Calculated properties

Hf on Ge (110) | r²SCAN with HSE06 band edges | n-SBH: 0.470 eV | p-SBH: 0.183 eV [measured: Hf on Ge: Schottky barrier for electrons 0.64 eV (300 K, n-type, highest reported value)]
Ag(111) on VC(001) (rock salt structure) | r²SCAN+rVV10 | ideal work of separation: 1.67 J/m^2 | min(W_sep, 2γ_metal): 1.67 J/m^2 | angle of contact: 69.4 ° | interface distance d_int: 2.40 Å
film of RbNdO2 (0001) [R-3m] on SnSe (100) [Pnma] | r²SCAN+rVV10 with HSE06 band edges (remark: 4f levels left out) | valence band step from SnSe to RbNdO2: 0.364 eV | conduction band step from SnSe to RbNdO2: 4.17 eV
P63mc AlN(11-20) on F-43m ZnS(110) | r²SCAN+rVV10 | ideal work of separation: 1.04 J/m^2 | shortest nearest-neighbor distance across the interface: 1.96 Å | interface dipole potential step ΔV: -0.594 eV
film of MgI2 (0001) [P-3m1] on CrSBr (001) [Pmmn] | r²SCAN+rVV10 with HSE06 band edges | valence band step from CrSBr to MgI2: 0.247 eV | conduction band step from CrSBr to MgI2: 2.65 eV
CaO (100) [Fm-3m] contacted by Mo (110) [Im-3m], lattice match 2 | r²SCAN+rVV10 with HSE06 band edges (remark: this method failed a lab check: a barrier's change between two metals on one substrate) | n-SBH: 1.95 eV | p-SBH: 3.36 eV
film of Dy (10-10) [P63/mmc] on LiF (100) [Fm-3m] | r²SCAN+rVV10 | shortest nearest-neighbor distance across the interface: 2.35 Å | interface dipole potential step ΔV: 1.93 eV
Fm-3m PbF2(110) on P63/mmc AgAlO2(10-10) | r²SCAN+rVV10 | ideal work of separation: 0.697 J/m^2 | shortest nearest-neighbor distance across the interface: 1.87 Å | interface dipole potential step ΔV: -1.58 eV
Hf3MgN (space group Pm-3m) | DFT (r2SCAN) | volumetric mass density: 10.79 g/cm3 | E_compound − E_competing phases: 140 meV/atom | E_coh per atom: 5.82 eV per atom | DOS at EF: 0.55 per eV per atom
Tl2Ge2O7 (space group Fd-3m) | DFT (r2SCAN) | ΔHf: -1.35 eV per atom
ordered Hf0.875Zr0.125O2 (space group P-42m) | DFT (r2SCAN) | modulus of rigidity: 48 GPa | elastic modulus: 134 GPa
film of NaCl (110) [Fm-3m] on IrP3 (110) [Im-3], lattice match 2 | r²SCAN+rVV10 with HSE06 band edges | valence band step from IrP3 to NaCl: -4.84 eV | conduction band step from IrP3 to NaCl: 1.15 eV
film of LiF (100) [Fm-3m] on Bi12SiO20 (100) [I23], lattice match 2 | r²SCAN+rVV10 with HSE06 band edges | valence band step from Bi12SiO20 to LiF: -2.80 eV | conduction band step from Bi12SiO20 to LiF: 5.68 eV
TiN on ZnS (110) | DFT (r2SCAN) | interface energy E_int: 1.52 J/m^2
WTeS/PtTe2 bilayer | HSE06 with r²SCAN's spin-orbit shift | calculated band gap of PtTe2: 0.646 eV | calculated band gap of WTeS: 1.65 eV
film of Cu (110) [Fm-3m] on TiH2 (112) [I4/mmm] | r²SCAN+rVV10 | ideal work of separation: 2.34 J/m^2 | shortest nearest-neighbor distance across the interface: 1.79 Å | ΔΦ (Cu relative to TiH2): 1.19 eV
film of KMgF3 (110) [Pm-3m] on BaTiO3 (110) [P4mm], lattice match 2 | r²SCAN+rVV10 with HSE06 band edges | valence band step from BaTiO3 to KMgF3: -3.21 eV | conduction band step from BaTiO3 to KMgF3: 3.30 eV
film of Si (111) [Fd-3m] on Ba5Nb4O15 (0001) [P-3m1] | r²SCAN+rVV10 with HSE06 band edges | valence band step from Ba5Nb4O15 to Si: 1.17 eV | conduction band step from Ba5Nb4O15 to Si: -1.82 eV
P3121 GeO2(10-10) on Imma MgB7(011) | r²SCAN+rVV10 | ideal work of separation: 2.85 J/m^2 | shortest nearest-neighbor distance across the interface: 1.46 Å | interface dipole potential step ΔV: -0.0677 eV
Ti3SiC2 on GaP (110) | r²SCAN with HSE06 band edges (remark: this method failed a lab check: a barrier's change between two contacts on one III–V crystal; this method failed a lab check: a barrier's change between two nitrides or other such compounds on Si or Ge) | n-SBH: 0.948 eV | p-SBH: 1.29 eV
P-3m1 TiTe2(0001) on Fm-3m KH(110) | r²SCAN+rVV10 | shortest nearest-neighbor distance across the interface: 3.29 Å | interface dipole potential step ΔV: 1.32 eV
K3CsGe9 (space group I4mm) | DFT (r2SCAN) | total magnetic moment per atom: 0.00 μB/atom
film of LiI (110) [Fm-3m] on TiNiSn (110) [F-43m] | r²SCAN+rVV10 | ideal work of separation: 1.31 J/m^2 | shortest nearest-neighbor distance across the interface: 2.60 Å | interface dipole potential step ΔV: -1.20 eV
ThCr2Si2-type LaCo2Si2 (space group I4/mmm) | DFT (r2SCAN) | bulk elastic modulus: 110 GPa
Fd-3m YRh2(110) on Fm-3m MgS(100), fit 2 | r²SCAN+rVV10 with HSE06 band edges (remark: this method failed a lab check: a barrier's change between two metals on one substrate) | n-SBH: 1.57 eV | p-SBH: 2.26 eV
film of TiGe2 (001) [Fddd] on GeTe (11-20) [R3m] | r²SCAN+rVV10 | shortest nearest-neighbor distance across the interface: 2.47 Å | interface dipole potential step ΔV: -0.425 eV
film of Rh (110) [Fm-3m] on AlGaN2 (100) [Pmc21] [wurtzite (11-20)], lattice match 2 | r²SCAN+rVV10 | shortest nearest-neighbor distance across the interface: 2.04 Å | interface dipole potential step ΔV: -0.359 eV
film of Ge2ON2 (010) [Cmc21] on TeO3 (10-11) [R-3c] | r²SCAN+rVV10 | ideal work of separation: 2.56 J/m^2 | shortest nearest-neighbor distance across the interface: 1.41 Å | interface dipole potential step ΔV: -0.806 eV
CdSe/Mg0.6875Cd0.3125Se heterojunction, (001) orientation, at the in-plane lattice constant of InP | HSE06 + spin-orbit coupling | conduction band step from CdSe to Mg0.6875Cd0.3125Se: 0.847 eV | valence band step from Mg0.6875Cd0.3125Se to CdSe: 0.543 eV | calculated band gap of CdSe: 1.30 eV | calculated band gap of Mg0.6875Cd0.3125Se: 2.69 eV
Fm-3m AgBr(100) on Cmcm BaZnOS(010) | r²SCAN+rVV10 | ideal work of separation: 0.714 J/m^2 | shortest nearest-neighbor distance across the interface: 2.44 Å | interface dipole potential step ΔV: -0.272 eV
Ir (001)/ZnO (11−20) interface | r²SCAN+rVV10 | interface distance d_int: 1.97 Å
GaSb0.625P0.375/In0.1875Ga0.8125P0.5Sb0.5 heterojunction, (001) orientation, at the in-plane lattice constant of GaAs | HSE06 + spin-orbit coupling | conduction band step from GaSb0.625P0.375 to In0.1875Ga0.8125P0.5Sb0.5: 0.0299 eV | valence band step from In0.1875Ga0.8125P0.5Sb0.5 to GaSb0.625P0.375: 0.157 eV | calculated band gap of GaSb0.625P0.375: 0.919 eV | calculated band gap of In0.1875Ga0.8125P0.5Sb0.5: 1.11 eV